Calculated properties

TmAgSn in P-62m, No. 189; PBEsol, harmonic; PBEsol average force constant of tin: 135 N/m
aluminium tetraoxycarbide in I-4, No. 82; r2SCAN; crystal density: 2.91 g/cm^3; formation energy with respect to competing phases: 73 meV atom⁻¹; cohesive energy per atom: 6.14 eV per atom
potassium tetrahydridoborate in P6<sub>3</sub>mc, No. 186; HSE06; calculated E<sub>g</sub> (direct): 7.37 eV
Pb<sub>3</sub>ZrO<sub>6</sub> in R3, No. 146; r2SCAN; E<sub>form</sub>: -1.88 eV per atom